Computed values

Compound; System; Theory; Remark; Free-surface segregation energy from a substitutional site in bulk Mo (negative if bound) (solute on the TiN fracture surface) [eV]
Cr at the coincidence interface of Mo(110) with Ti-terminated TiN(111); one solute atom per 0.98 nm², matched at 14:13 surface cells, rotated by 0.8°, TiN strained by 0.2% and -2.7%; r²SCAN; "not checked against measurements; an idealized interface, with no sites tried inside the TiN"; 0.00